| formula | space group | case | method | remark | result |
|---|---|---|---|---|---|
| gas-phase negative ion formation via e⁻ + TiF₄(C₂H₄) → TiF₃(C₂H₄) + F⁻ | - | - | B2GP-PLYP-D3(BJ)//ωB97X-D3(BJ) | not checked against measurements | E_th (thermochemical, 0 K) 2.02 eV |
| Ru(0001), with a quarter layer of O in hcp hollows (2×2) | - | surface Ru atom (bonded to H and 9 Ru; 1.2 Å below the adsorbate-free surface's top heavy atom; one of 2 alike) beside intact adsorbed Ta(NMe2)5, coverage 0.99 per nm² | r²SCAN+rVV10 | - | d(Ru–H) 1.97 Å; smallest bonded Ru–Ru distance 2.57 Å; upper end of the Ru–Ru bond-length range 2.71 Å |
| amorphous InGaZnO₄ with 6.9 OH/nm² | - | tetrakis(dimethylamido)hafnium adsorbed on a full inhibitor layer of (dimethylamino)trimethylsilane (bound by SiMe3(NMe2) + H* → SiC3H9* + C2H7N; 3.4 per nm²), less one molecule per cell,, lateral cell area: 1.16 nm² | r²SCAN+rVV10 | not checked against measurements; one patch of a glass that a learned potential made; the slab has a lower form | energy change on adsorption of the intact molecule (negative if bound) -0.80 eV |
| formation of the weakly bound complex GeH₂⁺ plus free NH₃ and 2 outgoing electrons by electron impact on gas-phase GeH₂(NH₃) | - | - | r²SCAN-D4//ωB97X-D3(BJ) | not checked against measurements | E_th (thermochemical, 0 K) 9.92 eV |
| non-crystalline Ga₂O₃ | - | Ga atom (neighbours O at 1.89 and 1.92 Å; H at 1.58 Å; nearest metal Ga at 3.03 Å; 1.2 Å from the defect) with the most spin in its sphere at an O vacancy holding one H (charge 0; as H on metal; the missing O was bonded to 2 Ga; nearest metals Ga at 1.2 Å, Ga at 2.2 Å, Ga at 3.2 Å, Ga at 3.5 Å and Ga at 3.5 Å) | r2SCAN | a learned potential made the glass; this form is never the stable one in HSE06 | local s spin magnetization inside the PAW sphere 0.078 electrons; l = 1 projected spin population in the atom's PAW augmentation sphere 0.153 electrons; spin-up minus spin-down d occupation in the atom's PAW sphere 0.006 electrons |
| reaction 5 Nb(CH3)3Cl2(g) + 3/2 Si2Cl6(g) + 17 H2(g) → Nb5Si3(s) + 15 CH4(g) + 19 HCl(g) | - | - | RPBE//rev-vdW-DF2 | this method missed its lab check, putting depositions too far uphill | electronic reaction energy ΔE_r -6.68 eV; reaction Gibbs energy at 200 °C with all gaseous species at partial pressures of 1 bar -11.29 eV; reaction Gibbs energy at 300 °C with all gaseous species at partial pressures of 1 bar -12.49 eV; reaction Gibbs energy at 400 °C with all gaseous species at partial pressures of 1 bar -13.62 eV |
| amorphous Al2O3 with 7.2 F per nm² | - | surface Al atom (bonded to F and 4 O, and to Cl of the adsorbate; 1.7 Å below the adsorbate-free surface's top heavy atom) beside intact adsorbed AlCl3, coverage 0.90 per nm² | HSE06 ΔSCF on r²SCAN+rVV10 geometries | its lab check passed, but had no case like this; one small patch, and a learned potential made the glass; the surface is metastable, as it has a lower form; a bond of the surface opens | Al 2p3/2 binding energy shift relative to the substrate peak 0.61 eV |
| carbon | Fd-3m | interstitial Zn atom (Znᵢ), 1 × 10²⁰ cm⁻³ defects in the -1 charge state, 1 unpaired electron each, excluding scattering by free carriers | r²SCAN + T-matrix and Boltzmann transport | this method missed its lab check on dopants that give free carriers; leaves out scattering by the defect's spin or reorientation | reduction in lattice thermal conductivity at room temperature 81 %; increase in thermal resistivity at room temperature 1.8 m K/kW |
| amorphous multicomponent oxide with In, Ga and Zn cations in a mole ratio of 2:1:2 | - | Zn atom (neighbours O at 1.94, 1.94, 1.99 and 2.27 Å; H at 1.70 Å; nearest metal In at 3.02 Å; 1.7 Å from the defect) at interstitial H (charge 0; as H on metal; nearest metals Zn at 1.7 Å, Zn at 2.8 Å, Ga at 2.9 Å, In at 3.2 Å and In at 3.3 Å) | LAK on r²SCAN geometries | a learned potential made the glass; the structure isn't a minimum in HSE06; the isotropic part lacks core polarization; this form is never the stable one in HSE06 | ⁶⁷Zn isotropic hf coupling -11.8 MHz; smallest-magnitude principal value of the ⁶⁷Zn hyperfine tensor 13.4 MHz; principal ⁶⁷Zn hyperfine coupling constant of intermediate magnitude -18.7 MHz; largest-magnitude ⁶⁷Zn A-tensor principal component -30.2 MHz |
| hafnium silicate | I4₁/amd | O-site N (NO), charge +2, spin 1/2, about C1 symmetry, nucleus: O with 1 N at 1.41 Å, 1 Si at 1.77 Å and 2 Hf at 2.46 to 2.49 Å, 1.41 Å from the atom with the most spin | HSE06 | a lower, rearranged state exists | a_iso(¹⁷O) -15.4 MHz; ¹⁷O axial hyperfine parameter b with A∥ = a + 2b -14.3 MHz; e²qQ/h for ¹⁷O -12.9 MHz; asymmetry of the EFG tensor 0.58; spin density integrated over the atom's Voronoi cell 0.067 electrons; integrated s spin density inside the atomic PAW sphere 0.002 electrons |
| clean TiN(100) | - | reaction WCl5 → WCl4* + Cl* at a full inhibitor layer of aniline (bound by aniline → C6H6N* + ½ H2; 4.5 per nm²), less one molecule per cell,, lateral cell area: 1.78 nm² | optB88-vdW//r²SCAN+rVV10 | not checked against measurements; from a constrained structure, not a true saddle | TS energy relative to separated reactants -2.84 eV; shift of the transition-state energy by the inhibitor, inhibited less uninhibited surface, each at its best site 1.62 eV |
| substitutional Cl on the Se site in a freestanding puckered SnSe monolayer | - | - | rev-vdW-DF2 | a shallow level, mostly set by the cell's size; depends on the cell's size; one charge is never the lowest in HSE06 (negative U); such values missed their lab check | ε(1+/0) − E_v 0.82 eV; donor ionization energy (1+/0) 0.19 eV; Fermi-level position of the +1/0 charge-state transition, with the vacuum level as zero -3.71 eV |
| Si(100)-(2×1):Br with one Br on each dimer atom | - | etch step Br2(g) → Br (held as an anion, near the surface but with no covalent bond to it) + Br (on its neighbour Si and the site's own Si), with the surface's Si-Si (the named bond) parted (the first reaction of Br2 near the Si-Si back bond of (*Si)2SiBr2; once the site has reacted with 1 Br2), lateral cell area of 1.18 nm² | r²SCAN+rVV10 | not checked against measurements; includes the strain of a crowded layer; one ligand starts as a bridge to another atom | adsorption energy before reaction (negative if bound) -0.34 eV; energy of reaction, separated reactants to product 0.82 eV |
| polycrystalline CsCl-type IrAl interconnect line with no liner | - | aspect ratio 2, 295 K, diffuse walls, grain length = line width | PBEsol+SOC + a Boltzmann-Landauer line model | not checked against measurements; some of the line model's inputs missed their lab checks; the functionals differ widely on the bulk resistivity; the grain boundaries' resistance may not be converged | line resistance (8 nm trench width) 10600 Ω/μm; line resistance (10 nm trench width) 5500 Ω/μm; line resistance (15 nm trench width) 1680 Ω/μm; line resistance (20 nm trench width) 728 Ω/μm; line resistance (50 nm trench width) 52.8 Ω/μm |
| α-cristobalite SiO2(101) with 4.9 single silanols per nm² | - | reaction O-AlMe(OiPr)* + H2O → O-Al(OH)(OiPr)* + CH4 (co-reactant's ligand exchange; following O-H* + AlMe2(OiPr) → O-AlMe(OiPr)* + CH4; the grafted Al is bonded to one O and one OH of the surface), 1.63 nm² cell | RPBE//r²SCAN+rVV10 | not checked against measurements | adsorption energy before reaction (negative if bound) -0.47 eV; energy of the separated products relative to the separated reactants -1.38 eV; pre-desorption reaction energy, from separated reactants to adsorbed products -1.27 eV; desorption energy of the gaseous product -0.11 eV |
| gas-phase dissociation PtMe(cod)⁻ (rearranged) → Pt(cod)⁻ + CH3 | - | cod: 1,5-cyclooctadiene | ωB97M-V//ωB97X-D3(BJ) | not checked against measurements | ΔE_diss(0 K) 3.32 eV |
| adlayer of Cl atoms on Mo/Si-terminated t-MoSi₂(110) | - | simulation cell of 1.25 nm² in the surface plane | rev-vdW-DF2 | not checked against measurements | average formation energy per adsorbate at a coverage of 0.8 nm⁻², relative to gas-phase Cl₂ -2.31 eV; average formation energy per adsorbate at a coverage of 3.2 nm⁻², relative to gas-phase Cl₂ -2.19 eV; average formation energy per adsorbate at a coverage of 5.6 nm⁻², relative to gas-phase Cl₂ -2.10 eV; average formation energy per adsorbate at a coverage of 7.2 nm⁻², relative to gas-phase Cl₂ -1.96 eV; average formation energy per adsorbate at a coverage of 8.8 nm⁻², relative to gas-phase Cl₂ -1.85 eV; average formation energy per adsorbate at a coverage of 9.6 nm⁻², relative to gas-phase Cl₂ -1.79 eV |
| gas-phase reaction MoO2 → MoO + O | - | - | a collision-limit estimate on r²SCAN-D4//PBE0-D3(BJ) | not checked against measurements | common logarithm of an upper bound on the high-pressure-limit rate constant in s⁻¹ at 200 °C -54.2; common logarithm of an upper bound on the high-pressure-limit rate constant in s⁻¹ at 300 °C -41.8; common logarithm of an upper bound on the high-pressure-limit rate constant in s⁻¹ at 400 °C -33.1 |
| SiH₂Cl₂ on the bare CoSi₂(111) surface, terminated by a complete Si-Co-Si trilayer | - | adsorbed without dissociation, 0.91/nm² | r²SCAN+rVV10 | at best metastable, as a reacted form is lower in r2SCAN+rVV10 | net charge of the adsorbed species by Bader partitioning -0.04 e; ΔΦ -0.19 eV |
| the gas-phase dissociation AuCl(CO) → Au(CO) + Cl | - | - | CCSD(T)//ωB97X-D3(BJ) | not checked against measurements | bond dissociation energy at 0 K 4.60 eV |
| the gas-phase dissociative electron attachment e⁻ + EtSH → CH2CH2SH⁻ (as loosely held pieces) + H | - | parent molecule: ethanethiol | ωB97M-V//ωB97X-D3(BJ) | not checked against measurements | E_th (thermochemical, 0 K) 2.21 eV |
| a free-standing (001) film of 10 cation layers cut from anatase (I41/amd) TiO2 | - | bare | r²SCAN on r²SCAN+rVV10 geometries | not checked against measurements | E_surf (mean of both faces) 1.18 J/m^2; abs(E_vac(top face) − E_vac(bottom face)) 0.01 eV |
| gaseous Mo(iPrCp)2H⁺ | - | singlet, rearranged, cation of: hydridobis(isopropylcyclopentadienyl)molybdenum | ωB97X-D3(BJ) | a ground state's spin is unsure | ZPVE 9.565 eV |
| gaseous NF3 | - | name: nitrogen trifluoride | r²SCAN-D4//ωB97X-D3(BJ) | not checked against measurements | adiabatic ionization energy 12.22 eV; adiabatic electron affinity EA_ad (pronounced bond stretching in the anion) 1.49 eV; anion VDE (highly stretched anion) 3.29 eV |